Lu₂O₇Si₂ (0 0 1) (P2₁/c, #14) (terminated by a half-occupied layer of O over Si, O, Lu, O, O, O, Lu, O, Si and 2 O, from the bulk band edges) was studied in r2SCAN, where its electron affinity equals 2.1 eV.
Within HSE06, the (111) surface of LuCu2O4 (C2/c) (ending in O over O and LuO, from the bulk band edges) is found to have an electron affinity of 4.6 eV.
Within HSE06, As₂LaO₈Y (0 0 1) (I4̄, #82) (terminated by 2 O over LaAs, from the bulk band edges) is found to have an electron affinity of 2.0 eV.
Within HSE06, HfO₄Zn₂ (1 0 0) (C2/m, #12) (terminated by Zn over O, from the bulk band edges) is found to have an electron affinity of 2.6 eV.
Br₄Os (0 1 0) (Pbca, #61) (terminated by Br over Br and Os, from the bulk band edges) was studied in HSE06, where its electron affinity equals 5.7 eV.
Within r2SCAN, O₁₂Pb₄Ti₃Zr (1 1 0) (I4mm, #107) (terminated by a half-occupied layer of O over Pb, from the bulk band edges) is found to have an electron affinity of 3.0 eV.
Within r²SCAN+rVV10, ordered InSb₀.₅P₀.₅ (0 0 1) (I4̄2d, #122) (terminated by a half-occupied layer of In over SbP, from the bulk band edges) is found to have an electron affinity of 4.2 eV.
Within HSE06, CuGd₂RbS₄ (1 3 0) (Cmcm, #63) (terminated by a half-occupied layer of Cu over Rb, from the bulk band edges) is found to have an electron affinity of 2.8 eV.
The (101) surface of CsCd4As3 (P4/mmm) (ending in half a plane of Cs over Cd, from the bulk band edges) was studied in r²SCAN+rVV10, where its electron affinity equals 3.0 eV.
CaN₆ (0 0 1) (Fddd, #70) (terminated by a half-occupied layer of N over Ca, from the bulk band edges) was studied in r2SCAN, where its electron affinity equals 3.7 eV.
Ca₃Cu₂O₅ (1 1 0) (Immm, #71) (terminated by a half-occupied layer of O over Ca₃Cu₂O₃, from the bulk band edges) was studied in r2SCAN, where its electron affinity equals 3.9 eV.
C₂H₄O₆P₂Sn₂ (0 0 1) (P2₁/c, #14) (terminated by Sn over O, HO, H, P, C, O and Sn, from the bulk band edges) was studied in HSE06, where its electron affinity equals 0.3 eV.
Within HSE06, ordered ZnSe₀.₅S₀.₅ (101̄0) (P3m1, #156) (terminated by ZnS over ZnSe, from the bulk band edges) is found to have an electron affinity of 3.6 eV.
Within r2SCAN, the (001) surface of Cs2RbCo(CN)6 (P21/c) (ending in half a plane of Cs2N2 over C, from the bulk band edges) is found to have an electron affinity of 1.6 eV.
The (11-20) surface of HgGa4As4S (R3m) (ending in HgGa4As4S over HgGa4As4S, from the bulk band edges) was studied in HSE06, where its electron affinity equals 4.3 eV.
Within r²SCAN+U, CrO₆ScSr₃ (112̄0) (R3̄c, #167) (terminated by 2 Sr over 2 O, from the bulk band edges) is found to have an electron affinity of -0.3 eV.